First-principles data

We ran r²SCAN+rVV10//rev-vdW-DF2 on scission of SiCl2CH2CHCH2* into SiClCH2CHCH2* and Cl* on the (011) face of PtSi terminated by Si (axes b < a < c) (remark: not checked against measurements) and found that its reaction energy with each species adsorbed separately is -0.59 eV.
We ran HSE06 ΔSCF on r²SCAN+rVV10 geometries on an F atom (bonded to Ge of the surface; one of 3 alike) of reacted ClF3 (split into Cl (on Ge) and 3 × F (on Ge)) on bare Ge(100), with buckled dimers (p(2×2)) (coverage 0.78 per nm²) (remark: other products may be lower) and found that its F 1s binding energy (referenced to the vacuum level of the adsorbate-free surface, calibrated to one measured line) is 688.68 eV.
When ZrPtAl (P-62m, hexagonal) (r2SCAN structure) is calculated with r²SCAN + Boltzmann transport with a constant mean free path (remark: this method missed its lab check; so anisotropic that a polycrystal's value can lie far from the mean), the apparent Hall density at T = 295 K based on the magnitude of the average R_H is 0.975 ×10²² cm⁻³ and the μ_H(295 K) per nm of mean free path is 3.75 cm²/Vs.
We ran r²SCAN+rVV10 on the reaction O-H* + SiH(NMe2)3 → O-SiH(NMe2)2* + HNMe2 (SiH(NMe2)3 = tris(dimethylamino)silane) at a full inhibitor layer of (dimethylamino)trimethylsilane (bound by SiMe3(NMe2) + H* → SiC3H9* + C2H7N; 2.8 per nm²) on non-crystalline SiO2 with 4.1 surface OH groups per square nanometer (1.45 nm² cell) (remark: not checked against measurements; one patch of a glass that a learned potential made; the slab has a lower form) and found that its E(separated products) − E(separated reactants) is 0.31 eV.
We ran DFT (LDA) on polar orthorhombic (Pca21) Hf0.5Zr0.5O2 with La on 12.5% of the cation sites and Nb on 12.5% of the cation sites (stress-free, one quasi-random Hf12Zr12La4Nb4O64 cell, uniform polarization reversal with oxygen crossing the cation planes, through Pbcm) (remark: not checked against measurements) and found that its energy barrier to polarisation reversal, ΔE_b is 111.2 meV per formula unit, its total energy change on polarization reversal with the dopant configuration frozen is 4.5 meV per formula unit and its ferroelectric polarization P_s along c, half of the total reversal 2P_s is 67.8 μC/cm².
We ran r²SCAN+rVV10 on a (100) superlattice of anatase TiO2 and HfO2 (1 and 1 cation planes in turn, stress-free, space group P21/m) (remark: not checked against measurements) and found that its Ti effective coordination number is 5.7, its max. Ti displacement from ideal site is 0.17 Å and its max. O displacement from ideal site is 0.25 Å.
We ran ωB97M-V//r²SCAN+rVV10 on the reaction [C2H5O]* + Hf(NMe2)4 → NMe2* + [C2H5O]Hf(NMe2)3 (Hf(NMe2)4 = tetrakis(dimethylamido)hafnium) at a full inhibitor layer of ethanol (bound by EtOH + OH* → C2H5O* + H2O; 5.9 per nm²) on non-crystalline HfO2 with 6.7 surface OH groups per square nanometer (1.19 nm² cell) (remark: not checked against measurements; one patch of a glass that a learned potential made) and found that its ΔE_rxn (separated reactants → adsorbed products) is -0.43 eV and its E(separated products) − E(separated reactants) is 0.37 eV.
We ran DFT (r2SCAN) on interstitial H in amorphous In-Ga-Zn oxide (In:Ga:Zn = 5:1:6) (charge -1, with H bonded to Zn at 1.75 Å, Zn at 1.80 Å, and 2.55 Å from the nearest O) (remark: a learned potential made the glass; this method's wavenumbers just missed their lab check) and found that its harmonic ν_max of H is 1153 cm-1 and its Bader charge of the hydrogen atom is -0.46 e.
We ran PBE0-D3(BJ)//ωB97X-D3(BJ) on the abstraction Si(OCH3)4(g) + H(g) → Si(OCH2)(OCH3)3(g) + H2(g) and found that its reaction enthalpy ΔH_r (298 K) is -24.9 kJ/mol.
We ran r²SCAN+rVV10 on ZrO2 (polar orthorhombic, No. 29) doped with Ca and Mo on 3.12% and 3.12% of the cation sites respectively (stress-free, one quasi-random Zr30CaMoO64 cell, single domain, axis 1 the long one and 3 along the polarization as counted from fluorite) (remark: not checked against measurements) and found that its elastic stiffness constant C44 is 83 GPa, its elastic stiffness constant C55 is 82 GPa and its elastic stiffness constant C66 is 119 GPa.
We ran scalar-relativistic r²SCAN on an isolated neutral Cd–Au atom pair (lowest electronic state found, relative to the separate atoms) (remark: not checked against measurements) and found that its pair interaction energy at an interatomic distance of 0.4 Å is 8354.0 eV, its pair interaction energy at an interatomic distance of 0.45 Å is 5816.1 eV, its pair interaction energy at an interatomic distance of 0.5 Å is 4180.0 eV, its pair interaction energy at an interatomic distance of 0.6 Å is 2316.8 eV, its pair interaction energy at an interatomic distance of 0.7 Å is 1334.6 eV and its pair interaction energy at an interatomic distance of 0.8 Å is 787.9 eV.
We ran scalar-relativistic LDA on an isolated neutral N–I atom pair (lowest electronic state found, head-on collision, by centre-of-mass energy) (remark: not checked against measurements) and found that its minimum interatomic separation R_min in a collision at 1 eV is 1.505 Å, its minimum interatomic separation R_min in a collision at 3 eV is 1.447 Å, its minimum interatomic separation R_min in a collision at 10 eV is 1.323 Å, its minimum interatomic separation R_min in a collision at 30 eV is 1.152 Å, its minimum interatomic separation R_min in a collision at 100 eV is 0.915 Å and its minimum interatomic separation R_min in a collision at 300 eV is 0.673 Å.
We ran DD-RSH-CAM on Ge on Ga's site in α-Ga2O3 (R-3c) and found that its d_NN(Ge–O) at q = +1 is 1.85 Å and its Ge off-site displacement, q = +1 is 0.07 Å.
When Yb-doped wurtzite AlN with Yb on 4.17% of cation sites (stress-free, one quasi-random Al46Yb2N48 cell, uniform polarization reversal through the layered hexagonal structure) is calculated with r²SCAN+rVV10 (remark: this method missed its lab check; real films switch at far lower fields), the forward intrinsic coercive field (maximum-slope estimate from the switching path) is 30.0 MV/cm and the homogeneous-switching coercive field from the path's steepest slope, backward is 30.0 MV/cm.
We ran B3LYP-D4/C-PCM on the first transition state in the aqueous cleavage of the Si-H bond of Si(GeH3)(OH)2-H (a cluster model of SiGe) by water (3 further explicit waters, in pure water, associative path; at this point: Si-O forms and 2 H transfers) and found that its d(Si–H) for the bond to the leaving group is 1.495 Å, its absolute value of the imaginary frequency is 666 cm-1, its internuclear distance of the nascent Si–O bond is 1.799 Å and its entering group–reaction centre–leaving group angle is 91 degrees.
When the gas-phase dissociative electron attachment e⁻ + SnHEt2 → SnHEt + C2H5⁻ is calculated with PBE0-D3(BJ)//ωB97X-D3(BJ) (remark: not checked against measurements), the thermochemical onset at 0 K is 1.93 eV.
When hexagonal GaN (P63mc) in which Ge substitutes for 1.39% of the N (dopant concentration 6.1×10²⁰ cm⁻³) (periodic array of neutral dopants, at the undoped r2SCAN lattice, no spin-orbit coupling) is calculated with DFT (r2SCAN) (remark: not checked against measurements), the Ge contribution to the conduction band minimum is 0.6 % and the energy of the minority-spin conduction band edge relative to the majority-spin edge is 0.008 eV.
When an isolated neutral O–Fe atom pair (lowest electronic state found, relative to the separate atoms) is calculated with scalar-relativistic LDA (remark: not checked against measurements), the pair interaction energy at an interatomic distance of 0.125 Å is 10126.7 eV, the pair interaction energy at an interatomic distance of 0.15 Å is 7339.3 eV, the pair interaction energy at an interatomic distance of 0.2 Å is 4170.4 eV, the pair interaction energy at an interatomic distance of 0.25 Å is 2572.3 eV, the pair interaction energy at an interatomic distance of 0.3 Å is 1700.5 eV and the pair interaction energy at an interatomic distance of 0.35 Å is 1183.7 eV.
When the reaction [C2H5S]* + HfCl4 → Cl* + [C2H5S]HfCl3 at a full inhibitor layer of diethyl disulfide (bound by Et2S2 → 2 C2H5S*; 2.7 per nm²) on W (110), bare (1.48 nm² cell) is calculated with optB88-vdW//r²SCAN+rVV10 (remark: not checked against measurements; from a constrained structure, not a true saddle), the E_TS − E(separated reactants) is 0.11 eV and the activation barrier from the adsorbed state is 0.73 eV.
We ran DFT (PBEsol) on adsorbed Mo cluster of size n = 5 on Ru(0001) (unreacted with the surface) (remark: the same calculation in r2SCAN+rVV10 missed its lab check) and found that its energy of the heaped or upright form less the flat-lying form is 1.33 eV.
We ran PBE0-D3(BJ)//ωB97X-D3(BJ) on the prereaction complex for the ligand exchange RhCl3(g) + AlI3(g) → RhCl2I(g) + AlClI2(g) (singlet) (remark: not checked against measurements; a ground state's spin is unsure) and found that its relative enthalpy at 298 K (vs. separated reactants) is -45.9 kJ/mol.
When the reaction Ni(Me-amd)* → Ni* + Me-amd* on Al/Ni-terminated NiAl(110) precovered with 4.3 CN per nm² (0.94 nm² cell, Me-amd: N,N'-dimethylacetamidinate) is calculated with rev-vdW-DF2 (remark: this method missed its lab check on clean surfaces' barriers; the saddle has no imaginary mode on a rigid slab; the layer rearranges into a higher form than its reference, and a lower one may exist; the search may have missed a lower arrangement of the layer), the transition-state destabilisation relative to the clean surface, both energies referenced to the gas (positive = less stable) is -0.91 eV.
When the reaction CH2CHCCH* → CH2CHCC* + H* on Al/Co-terminated CoAl(110) is calculated with rev-vdW-DF2 (remark: not checked against measurements), the reaction energy with each species adsorbed separately is 0.01 eV.
When the reaction HfCl4 → HfCl3* + Cl* on amorphous Al2O3 with 7.2 OH per nm² (1.11 nm² cell) is calculated with r²SCAN+rVV10 (remark: this method missed its lab check on barriers; includes a surface proton's move; one patch of a glass that a learned potential made; other bonds change too; the slab has a lower form), the activation barrier from the adsorbed state is 0.19 eV.